Computed values

The (100) surface of TlSe-type InGaTe2 in I4/mcm (12.4 Å film) was studied in PBEsol, where its surface energy equals 0.21 J m-2. the Ga2Al2P3As (11-20) surface in P3m1 (3.9 Å thick layer) was studied in LDA (remark: doubtful: it includes the strain energy of another functional's geometry), where its surface energy equals 0.76 J m-2. Within PBEsol, the V7Rh (100) surface in I4/mmm (10.4 Å thick layer) is found to have a surface energy of 2.88 J m-2. The (11-20) surface of InAlSbAs in P3m1 (8.6 Å film) was studied in N12 (remark: doubtful: it includes the strain energy of another functional's geometry), where its surface energy equals 0.42 J m-2. Within LDA, the (100) surface of BaCaSb in P4/nmm (4.9 Å film) (remark: doubtful: it includes the strain energy of another functional's geometry) is found to have a surface energy of 0.49 J m-2. the LaCoAl (010) surface in P21/c (8.8 Å thick layer) was studied in SCAN+rVV10 (remark: doubtful: it includes the strain energy of another functional's geometry), where its surface energy equals 1.25 J m-2. the CaHgSn (10-10) surface in P63mc (8.3 Å thick layer) was studied in r²SCAN+SOC (remark: doubtful: it includes the strain energy of another functional's geometry), where its surface energy equals 0.99 J m-2. Within WC, the Au3In3Sn2 (110) surface in Pmm2 (7.1 Å thick layer) (remark: doubtful: it includes the strain energy of another functional's geometry) is found to have a surface energy of 0.67 J m-2. the Cu2Al (001) surface in I41/amd (11.1 Å thick layer) was studied in r²SCAN+D3(BJ)-ATM, where its surface energy equals 1.83 J m-2. Within PET-MAD-S 1.6 (machine-learned potential), the Sc5GeTe5 (100) surface in C2/m (18.1 Å thick layer) is found to have a surface energy of 0.90 J m-2. Within HSE06, the Mg4IrPtSi2 (11-20) surface in P-6m2 (10.5 Å thick layer) (remark: doubtful: it includes the strain energy of another functional's geometry) is found to have a surface energy of 1.38 J m-2. the HfZr2N (100) surface in Immm (9.9 Å thick layer) was studied in PBEsol, where its surface energy equals 2.41 J m-2. Within r2SCAN, the VNiGa (110) surface in I4mm (11.3 Å thick layer) is found to have a surface energy of 1.96 J m-2. The (10-10) surface of Ca2RuGa3 in P63/mmc (9.5 Å film) was studied in PET-OMAD-S (machine-learned potential), where its surface energy equals 0.75 J m-2. Within HSE06, the Ti2VSi6 (001) surface in C222 (19.4 Å thick layer) (remark: doubtful: it includes the strain energy of another functional's geometry) is found to have a surface energy of 2.10 J m-2. the Y2PdAuAl4 (010) surface in Amm2 (4.3 Å thick layer) was studied in r2SCAN, where its surface energy equals 1.49 J m-2.